First-principles data

1. Hf2SnSiO8 (space group I-4m2, no. 119): r2SCAN (remark: doubtful: it includes the strain energy of another functional's geometry) formation enthalpy -3.05 eV/atom
2. AlBP2 (space group Cm, no. 8): PET-MAD-S 1.6 (machine-learned potential) formation enthalpy -0.13 eV/atom
3. ordered Sn0.5Si0.5O2 (space group P21, no. 4): PBE (remark: doubtful) direction-averaged hole mass mh (harmonic mean) 4.526 m_0
4. Fe2CoPd2 (space group I4mm, no. 107): PBEsol cell volume per atom 12.7 Å³ per atom
5. Ba2CuO2Te (space group P4/mmm, no. 123): PET-OMat-S (machine-learned potential) cell volume per atom 22.8 Å³ per atom
6. CuVOSe (space group Pmm2, no. 25): PBEsol volumetric mass density 6.027 g/cm³, nearest-neighbor distance averaged over all atoms 2.043 Å, lattice parameter along the a axis 3.548 Å, unit-cell parameter b 3.759 Å, lattice constant c 4.327 Å, avg. NN distance at the Cu site (4 neighbors) 2.199 Å
7. KAgBr2 (space group P-3m1, no. 164), +1.5% (0001) biaxial strain: PBEsol static relative permittivity 8.6
8. PbHfH6 (space group R-3m, no. 166): PET-OMat-S (machine-learned potential) cell volume per atom 9.0 Å³ per atom
9. MgPb2S3 (space group Pmn21, no. 31): HSE06@PBE calculated direct band gap 1.396 eV
10. CaSrHf2O6 (space group Amm2): PBE electron band mass 0.56 m_0
11. Au2HgSn (space group P-6m2, no. 187), pressure: 0.5 GPa: MACE-MPA-0 (machine-learned potential) cell volume per atom 23.7 Å³ per atom
12. SrScCu10 (space group P6/mmm, no. 191): PBE cell volume per atom 15.3 Å³ per atom